Computed values

LDA (VWN) predicts that Co$_{2}$B$_{3}$ (#194) has a density of states within about 0.2 eV of the Fermi level of 0.454 states/eV per atom.

HSEsol gives body-centered cubic Al (at 5 GPa) a density of states within about 0.2 eV of the Fermi level of 0.343 states/eV per atom and a mean Fermi velocity of 18.34 10⁵ m/s.

TM gives Ru$_{5}$Ir (#65) (-2% biaxial strain in the (001) plane) a density of states within about 0.2 eV of the Fermi level of 0.981 states/eV per atom.

GGA-PBEsol predicts that PbCu$_{2}$S$_{2}$Te (#44) (at 1 GPa) has a density of states within about 0.2 eV of the Fermi level of 0.718 states/eV per atom.

rVV10 predicts that CuHfGe (#194) has a density of states within about 0.2 eV of the Fermi level of 0.353 states/eV per atom.

r²SCAN predicts that Ge$_{7}$C (#215) (-1.6% biaxial strain in the (111) plane) has a density of states within about 0.2 eV of the Fermi level of 0.064 states/eV per atom, an energy relative to the unstrained cell of 6.965 meV/atom and a mean in-plane stress, positive in tension of -3.537 GPa.

rSCAN gives CrCaF$_{6}$ (#166) a density of states within about 0.2 eV of the Fermi level of 0.549 states/eV per atom, a spin polarisation near the Fermi level of 100 % and a largest spin moment on one atom of 2.034 μB.

WC predicts that Sc$_{6}$Mg$_{2}$O (#225) (at 6 GPa) has a density of states within about 0.2 eV of the Fermi level of 1.032 states/eV per atom.

r²SCAN gives RuLaCs$_{2}$O$_{6}$ (#225) a density of states within about 0.2 eV of the Fermi level of 0.603 states/eV per atom.

r²SCAN predicts that ReMnSr$_{2}$O$_{6}$ (#225) (at 16 GPa) (remark: doubtful) has a density of states within about 0.2 eV of the Fermi level of 0.282 states/eV per atom, a spin polarisation near the Fermi level of -14.56 % and a largest spin moment on one atom of 2.839 μB.

GGA-PBEsol predicts that PdCo$_{2}$Fe$_{5}$ (#119) has a density of states within about 0.2 eV of the Fermi level of 0.950 states/eV per atom, a spin polarisation near the Fermi level of -55.83 % and a largest spin moment on one atom of 2.666 μB.

GGA-PBEsol predicts that Pd4Ag (R-3m) (+2% uniaxial strain along [11-20]) (remark: doubtful: the average over energy may be far from the value at the Fermi level itself, and can even change the other way) has a density of states within about 0.2 eV of the Fermi level of 1.651 states/eV per atom.

r²SCAN gives Pb$_{3}$ZnPd$_{4}$Sr$_{2}$ (#115) a density of states within about 0.2 eV of the Fermi level of 0.481 states/eV per atom.

vdW-DF gives Zn$_{3}$AuCd$_{2}$ (#166) (-1% biaxial strain in the (0001) plane) a density of states within about 0.2 eV of the Fermi level of 0.258 states/eV per atom.

OFR2 gives Cr3C2 (P4/mbm) (+1.5% biaxial strain in the (110) plane, other dimensions held) a density of states within about 0.2 eV of the Fermi level of 0.960 states/eV per atom, an energy relative to the unstrained cell of 8.626 meV/atom and a mean in-plane stress, positive in tension of 11.03 GPa.

LDA gives TaS2 (R-3m) (at 1.5 GPa) a density of states within about 0.2 eV of the Fermi level of 0.523 states/eV per atom.

HSE predicts that Al$_{4}$Fe$_{3}$ (#139) has a density of states within about 0.2 eV of the Fermi level of 0.245 states/eV per atom, a spin polarisation near the Fermi level of -41.08 % and a largest spin moment on one atom of 2.895 μB.

GGA-PBEsol predicts that RuPdNi2B2 (Fmm2) (-0.8% biaxial strain in the (010) plane) (remark: doubtful: the average over energy may be far from the value at the Fermi level itself, and can even change the other way) has a density of states within about 0.2 eV of the Fermi level of 0.472 states/eV per atom.

GGA-PBEsol predicts that Ta$_{4}$Hf (#69) has a density of states within about 0.2 eV of the Fermi level of 1.445 states/eV per atom.

vdW-DF-cx predicts that MoPt3Ni (C2/c) has a density of states within about 0.2 eV of the Fermi level of 0.998 states/eV per atom.

PBEsol+SOC gives BaSrScTiO6 (F-43m) a density of states within about 0.2 eV of the Fermi level of 0.612 states/eV per atom.

rev-vdW-DF2 gives Pd5SnTe2 (I4/mmm) (-1% biaxial strain in the (001) plane) a density of states within about 0.2 eV of the Fermi level of 0.332 states/eV per atom, an energy relative to the unstrained cell of 1.639 meV/atom and a mean in-plane stress, positive in tension of -1.462 GPa.

GGA-PBEsol predicts that AgPt$_{8}$ (#139) (on the lattice of Fe8Ag) has a density of states within about 0.2 eV of the Fermi level of 0.656 states/eV per atom.

r²SCAN+D3(BJ) gives TiTe$_{3}$ (#11) (-1.5% uniaxial strain along [100]) a density of states within about 0.2 eV of the Fermi level of 0.307 states/eV per atom, an energy relative to the unstrained cell of 2.248 meV/atom and a uniaxial stress, positive in tension of -1.732 GPa.

GGA-PBEsol gives Sr2Mg3GaSn4 (P-4m2) (remark: doubtful) a density of states within about 0.2 eV of the Fermi level of 0.260 states/eV per atom.

WC predicts that Sn$_{2}$Mn$_{3}$Se$_{2}$ (#166) has a density of states within about 0.2 eV of the Fermi level of 0.433 states/eV per atom, a spin polarisation near the Fermi level of -22.53 %, a largest spin moment on one atom of 1.773 μB, a magnetocrystalline anisotropy (positive for an easy axis) of 0.088 meV/atom, a magnetocrystalline anisotropy per volume (positive for an easy axis) of 0.835 MJ/m³ and an orbital moment of the most magnetic element of 0.049 μB.

GGA-PBEsol gives Sc$_{2}$AsSb (#166) (-0.75% biaxial strain in the (10-10) plane) a density of states within about 0.2 eV of the Fermi level of 0.196 states/eV per atom, a mean Fermi velocity of 6.729 10⁵ m/s, an energy relative to the unstrained cell of 1.116 meV/atom and a mean in-plane stress, positive in tension of -1.040 GPa.

HSE gives InNi$_{2}$Pd (#119) a density of states within about 0.2 eV of the Fermi level of 0.474 states/eV per atom and a mean Fermi velocity of 5.294 10⁵ m/s.

OFR2 predicts that AlPd$_{3}$Ag$_{5}$ (#44) (-2.4% biaxial strain in the (010) plane) has a density of states within about 0.2 eV of the Fermi level of 0.281 states/eV per atom.

GGA-PBEsol predicts that InTlSe (#12) (+0.5% biaxial strain in the (001) plane) has a density of states within about 0.2 eV of the Fermi level of 0.250 states/eV per atom, an energy relative to the unstrained cell of 0.025 meV/atom and a mean in-plane stress, positive in tension of 0.114 GPa.

r²SCAN gives LuInSn2 (P4/nmm) a density of states within about 0.2 eV of the Fermi level of 0.394 states/eV per atom.

r²SCAN+rVV10 gives CoSe2 (C2/m) (at 6 GPa) a density of states within about 0.2 eV of the Fermi level of 0.265 states/eV per atom.